{"formula": "InTe", "sg": "Fm-3m", "case": "Gd substituting for In, 1 in 16", "xc": "PET-OMat-S (machine-learned potential)", "substitution energy [eV]": -2.13}
{"formula": "RbLiTe", "sg": "P4/nmm", "case": "Cs substituting for Rb, 1 in 16", "xc": "r2SCAN meta-GGA", "substitution energy [eV]": 0.03}
{"formula": "Cd5HgSeTe5", "sg": "No. 156", "case": "Sb_Hg, substitution level 1/4", "xc": "r2SCAN meta-GGA", "remark": "doubtful", "substitution energy [eV]": 1.66}
{"formula": "HfZr3Al2C2", "sg": "No. 156", "case": "N_C (next to 6 Zr), substitution level 1/8", "xc": "r²SCAN+SOC", "substitution energy [eV]": -1.96}
{"formula": "CaMgY2Au4", "sg": "No. 166", "case": "Zr_Ca, substitution level 1/4", "xc": "N12", "substitution energy [eV]": 0.35}
{"formula": "Mg4Pd3", "sg": "No. 148", "case": "Ag_Pd, substitution level 1/12", "xc": "DFT-LDA", "remark": "doubtful: it includes the strain energy of another functional's geometry", "substitution energy [eV]": 0.92}
{"formula": "Mg2Rh5B2Ge", "sg": "No. 127", "case": "Al_Ge, substitution level 1/4", "xc": "r²SCAN+SOC", "substitution energy [eV]": -0.94}
{"formula": "V4SnC2Se", "sg": "P-6m2", "case": "Si substituting for C, 1 in 8", "xc": "vdW-DF-C09", "remark": "doubtful: it includes the strain energy of another functional's geometry", "substitution energy [eV]": 2.26}
{"formula": "LiAlP2S6", "case": "Te_P in a sheet, substitution level 1/8", "xc": "HSE06 hybrid DFT", "remark": "doubtful: it includes the strain energy of another functional's geometry", "substitution energy [eV]": 3.47}
{"formula": "Pt3B", "sg": "No. 182", "case": "P_B, substitution level 1/6", "xc": "DFT (PBEsol)", "remark": "doubtful", "substitution energy [eV]": 0.16}
{"formula": "Ca2TaIr4Ga3", "sg": "No. 21", "case": "Si_Ga (4-fold site), substitution level 1/9", "xc": "r2SCAN meta-GGA", "substitution energy [eV]": -0.55}
{"formula": "Cr3Si-type Nb3Si", "case": "Pt_Nb, substitution level 1/24", "xc": "rev-vdW-DF2", "remark": "doubtful: it includes the strain energy of another functional's geometry", "substitution energy [eV]": -1.19}